Simulation summary

Task: estimate the PBEsol result for ZnCu2Au in I-4m2.
Answer: min. optical phonon freq. at Γ (imag. as negative) 96.93 cm⁻¹

Task: estimate the PBEsol result for FrK2As in Fm-3m.
Answer: min. optical phonon freq. at Γ (imag. as negative) 46.62 cm⁻¹

Q: What does PBEsol give for NiCo2Ru in P-6m2?
A: The min. optical phonon freq. at Γ (imag. as negative) is 124.0 cm⁻¹.

Q: What does rVV10 give for Nb2CSe2 in R-3m?
A: The min. optical phonon freq. at Γ (imag. as negative) is 102.8 cm⁻¹.

Q: What does PBEsol give for SnCu2S2Se in Cmc21?
A: The min. optical phonon freq. at Γ (imag. as negative) is 42.55 cm⁻¹.

Task: estimate the PET-OMat-S (machine-learned potential) result for YLa4Mg5 in P4/mmm.
Answer: min. optical phonon freq. at Γ (imag. as negative) 44.44 cm⁻¹

Q: What does PET-OMat-S (machine-learned potential) give for ordered ZrIn0.5Al0.5 in I4/mmm?
A: The min. optical phonon freq. at Γ (imag. as negative) is 125.4 cm⁻¹.

Task: estimate the MACE-MPA-0 (machine-learned potential) result for Co7V3 in C2/m.
Answer: min. optical phonon freq. at Γ (imag. as negative) 118.7 cm⁻¹